DFT results

crystal  symmetry  system  method  remark  result  lab value
ordered Mg₀.₅Zn₀.₅O  P3m1  under uniaxial strain of -2.4% in the [11-20] direction  PET-OMAD-S (machine-learned potential)  -  elastic strain energy 2.630 meV per atom; uniaxial tensile stress (negative in compression) -2.997 GPa  -
ordered W₀.₅Mo₀.₅N  P3m1  ordered P3m1 structure with 6% unlike-atom pairs  PBE  -  mass per unit volume 12.56 g cm⁻³; average distance from each atom to its closest neighbor 2.165 Å; unit cell dimension a 2.859 Å; cell parameter along the c axis 23.00 Å  -
LaSnAlTiO₆  F-43m  -  PBEsol  without LO-TO splitting  maximum zone-center phonon frequency (no LO-TO splitting) 804 1/cm  -
CaV₂O₆  C2/m  -  SCAN  doubtful: it includes the strain energy of another functional's geometry  formation energy -2.84 eV/atom  formation enthalpy = -2.6895 eV/atom (298 K)
Pt2CuAl  P4/mmm  +1.2% uniaxial strain along [001]  MACE-MPA-0 (machine-learned potential)  -  elastic strain energy 0.806 meV per atom; uniaxial tensile stress (negative in compression) 1.539 GPa  -
Bi₃SbSTe₅  P1  applied [010]–[100] shear of +2.25%  r2SCAN+D3(BJ)  -  elastic strain energy 1.298 meV per atom; shear stress component 0.559 GPa  -
t-ZrO₂  -  applied [110]–[001] shear of +3.38%  PBEsol  -  average distance from each atom to its closest neighbor 2.070 Å; d_min(O–first shell) 2.070 Å; longest O bond length in the first coordination shell 2.076 Å  -
ZnTeMoO₆  -  nanosheet, in the unit cell of CdTeMoO₆  r²SCAN  -  electron affinity χ 4.72 eV  -
layered perovskite K₂MnF₄  -  +1% (001) biaxial strain  SevenNet-l3i5+D3(BJ) (machine-learned potential)  -  volume 17.1 Å³ per atom  -
rock-salt PbTe  Fm-3m  +2% biaxial strain in the (001) plane  GW (G0W0 from PBEsol)  -  calculated energy gap 1.10 eV  unstrained PbTe (Fm-3m): band gap = 0.31 eV (direct)
KCrF3  Pm-3m  at 6 GPa  PBEsol  -  net spin moment 0.80 μ_B/atom  -
Fe2CoNi  P2/m  -  r²SCAN  -  density of electronic states g(E) within roughly 0.2 eV on either side of the Fermi level 0.750 states/eV per atom; Fermi-surface average of vF 3.493 10⁵ m/s; near-EF spin polarization -65.61 %; maximum atom-resolved spin moment 2.781 μB  -
D022 NbAl₃  -  +3.6% strain along [001], no Poisson relaxation  SevenNet-0 (machine-learned potential)  without LO-TO splitting  maximum zone-center phonon frequency (no LO-TO splitting) 320 1/cm  -
Co₂NiSi₆  P-3m1  -2.4% (0001) biaxial strain  PBE  -  volume 12.6 Å³ per atom  -
ordered In₀.₅Al₀.₅Sn₂O  P-6m2  -  SevenNet-0 (machine-learned potential)  -  elastic stiffness constant C44 2.08 GPa  -
WMoCo6  P-6m2  at 15 GPa  PET-OMat-S (machine-learned potential)  -  volume 10.9 Å³ per atom  -